DFT results

rhombohedral Mo₆Cr₇ [R-3m] by r2SCAN meta-GGA => mean imaginary part of the interband dielectric function from 800 to 2500 nm 64
Ca12Al14O33 [I-4] by r2SCAN meta-GGA => mean Bader atomic volume of calcium 12.9 Å3, mean Bader atomic volume of aluminum 3.5 Å3, mean Bader atomic volume of oxygen 18.6 Å3
MnPdZn2 [Fm-3m] by r2SCAN + SOC => orbital moment per Mn atom (M ∥ a) 0.007 Bohr magnetons, orbital moment per Pd atom (M ∥ a) 0.011 Bohr magnetons
monoclinic OsOI₂Cl [C2/m] by r2SCAN+rVV10 => formation energy from the elements -0.46 eV atom⁻¹
V2Ni2Rh [C2/m] by r2SCAN meta-GGA => magnitude of e²qQ/h at the Ni site 5.96 MHz, highest pure quadrupole resonance frequency of nickel 2.98 MHz, Vzz at the Rh nucleus -7.36 ×10²¹ V/m², EFG asymmetry parameter η at the Rh site 0.10
tetragonal Pt₉Ga₂Sn [P4/mmm] by r2SCAN meta-GGA => mean Bader atomic volume of platinum 16.7 Å3, mean Bader atomic volume of gallium 10.3 Å3, mean Bader atomic volume of tin 13.3 Å3
monoclinic Sr₅Ca₃Si₄ [Pm] by r2SCAN meta-GGA => volume per atom 31.1 A^3/atom
Sc2Rh5B2Sb [P4/mbm] by r2SCAN meta-GGA => mean Bader atomic volume of scandium 10.0 Å3, mean Bader atomic volume of rhodium 17.0 Å3, mean Bader atomic volume of boron 8.1 Å3, mean Bader atomic volume of antimony 17.6 Å3